r2SCAN+rVV10 predicts that the reaction PhCOOH → C7H5O2* + H* (PhCOOH = benzoic acid) on a-Si3N4 with 4.3 NH2/nm² and 4.3 NH/nm² (slab cell with a surface area of 1.16 nm²) (remark: its edge-sharing tetrahedra may be unusually reactive; one patch of a glass that a learned potential made; the slab has a lower form) has a d(O–Si) of the new bond in the product of 1.83 Å and a d(H–N) of the new bond in the product of 1.04 Å.
r2SCAN+rVV10 gives the reaction C11H19O2* + H* → Hthd at a full inhibitor layer of 2,2,6,6-tetramethyl-3,5-heptanedione (enol) (bound by Hthd + OH* → C11H19O2* + H2O; 1.4 per nm²) on amorphous SiO2 with 4.1×10¹⁴ OH/cm² (slab cell with a surface area of 1.45 nm²) (remark: one patch of a glass that a learned potential made; the reference surface relaxed to a lower form; the slab has a lower form) a d(O–Si) of the new bond in the product of 1.70 Å.